DFT (r2SCAN) run on Al2Pt3 in I4/mmm, No. 139 finished: real part of the dielectric function at 633 nm = -7.7, imaginary part of the dielectric constant at a wavelength of 633 nm = 9.7
r2SCAN+rVV10 run on C20H20Br2CuN4O4 in P-1, No. 2 finished: magnetic moment = 0.00 μB/atom
r2SCAN+rVV10 run on Ba6Sb2AsTe in P21/c finished: arsenic 4s occupation number per atom = 1.8, EF-referenced center of mass of the occupied As 4s partial DOS = -9.91 eV, arsenic 4p occupation number per atom = 5.0, EF-referenced center of mass of the occupied As 4p partial DOS = -2.02 eV, tellurium 5s occupation number per atom = 1.9, EF-referenced center of mass of the occupied Te 5s partial DOS = -11.50 eV
r2SCAN+U run on Ti7Fe9O24 in P1, No. 1 finished: electron density-of-states effective mass = 7.3 m_0, 300 K effective density of conduction-band states NC = 5e+20 cm⁻³, ΔE to next CB (same spin) = 0.07 eV, absolute energy difference between the majority- and minority-spin conduction band edges = 0.40 eV, DOS effective mass m*_DOS (holes) = 11 m_0, effective valence band density of states (300 K) = 9.3e+20 cm⁻³
r2SCAN+rVV10 run on HgSrCs2Cl6 in Fm-3m, No. 225 finished: enthalpy of formation = -2.08 eV atom⁻¹
r2SCAN+rVV10 run on AgInSiSe4 in I-4 finished: shortest Si–Se bond length = 2.28 Å, shortest In–Se bond length = 2.60 Å, shortest Ag–Se bond length = 2.63 Å
DFT (r2SCAN) run on SnIn2Ca5 in I4/mcm, No. 140 finished: ρλ along the worst axis = 42.9 ×10⁻¹⁶ Ω m²
r2SCAN+rVV10 run on GdRb3Br6 in C2, No. 5 finished: spin splitting between the valence band edges = 0.00 eV, spin splitting between the conduction band edges = 1.10 eV